Within PBE+D3(BJ), cristobalite SiO₂ (001) in P4₁2₁2, #92 (5.3 Å thick) is found to have an ionisation energy of 7.90 eV. In the lab, SiO2 (amorphous) shows an ionisation energy of 9.4 eV.
Within SCAN, B-Ta₂O₅ (001) in C2/c, #15 (13.4 Å thick) is found to have an ionisation energy of 8.77 eV.
Within HSE06@PBE, ordered ZnS₀.₅Se₀.₅ (112̄0) in R3m, #160 (7.9 Å thick) is found to have an ionisation energy of 6.63 eV.
A 2D sheet of ordered W₀.₅Mo₀.₅Te₂ in Cm, #8 (3-layer) was studied in rVV10 (remark: doubtful), where its ionisation energy equals 4.79 eV.
The (110) surface of zinc-blende SnC in F-43m (5.3 Å film, hydrogen-capped) was studied in DFT (LDA), where its ionisation energy equals 4.80 eV.
The point defect V_Te⁰ (site 2 of 3) in a sheet of ordered Bi₂Se₀.₅Te₂.₅ (supercell of 20 atoms) was studied in DFT (r2SCAN) (remark: doubtful), where its ionisation energy equals 4.99 eV.
Within DFT-PBEsol, ordered NaBr₀.₅Cl₀.₅ (110) in P4/mmm, #123 (11.5 Å thick) is found to have an ionisation energy of 6.57 eV.
Within DFT-PBEsol, α-V₂O₅ (010) (5.8 Å thick) is found to have an ionisation energy of 6.67 eV.